Simulation summary

At the r2SCAN meta-GGA level, Mg1 Mn5 Se6 in No. 12 shows a calculated direct-gap volume deformation potential a_V of 3.31 eV, a fractional change in magnetic moment per fractional change in volume of 0.19 and a bulk modulus of 71.3 GPa. At the r2SCAN+rVV10 level, MnTi2S6 in C2/m shows a calculated direct-gap volume deformation potential a_V of 2.26 eV, a fractional change in magnetic moment per fractional change in volume of 0.23 and a bulk modulus of 30.6 GPa.